Calculated properties

H_i near the SiO2/Si(001) interface in model 2, 0.1 Å into the Si from interface 2, bonded to 2 Si at charge +1, bonded to 1 Si at charge -1 by TASK (remark: one site in one model; shallow levels aren't counted) -> stable charge state q for E_F = E_V (Si) 1 e, q at E_F = E_CBM of Si 0.00 e
interstitial H near the interfaces of the HfO2/SiO2/Si(110) structure, 0.1 Å into the amorphous SiO2 from interface 3, the second interface of SiO2 with HfO2, bonded to 1 O at charge +1, bonded to 2 Hf at charge -1 by HSE06 (remark: one site in one model; shallow levels aren't counted) -> stable charge state q for E_F = E_V (Si) 1 e, q at E_F = E_CBM of Si -1 e
a Si dangling bond (backed by three Si) near the interface of Hf0.5Zr0.5O2/SiO2 on Si(001), 0.6 Å into the Si from interface 1, the upper (001) face of Si against SiO2 by r2SCAN (remark: one site in one model; shallow levels aren't counted) -> stable charge state q for E_F = E_V (Si) 0.00 e, q at E_F = E_CBM of Si -1 e
V_N defect in the interface region of Si4O5N2 on Si(001), 0.4 Å into the amorphous Si4O5N2 from interface 1, at a site bonded to 3 Si by HSE06 (remark: one site in one model; shallow levels aren't counted; the defect moves or rebonds away from this site) -> stable charge state q for E_F = E_V (Si) 1 e, q at E_F = E_CBM of Si 0.00 e
interstitial H near the Si3N4/Si(001) interface, 8.5 Å into the Si from interface 1, bonded to 2 Si at charge +1, bonded to 1 Si at charge -1 by HISS (remark: one site in one model; shallow levels aren't counted) -> stable charge state q for E_F = E_V (Si) 1 e, q at E_F = E_CBM of Si -1 e